Computed values

r2SCAN predicts that hexagonal Ir3Os3Re (P6_3/m, hexagonal) has a shear modulus of 231 GPa and a Young's modulus of 583 GPa.
r2SCAN predicts that rhombohedral V2TaC2 (R-3m, rhombohedral) has a bulk modulus of 252 GPa.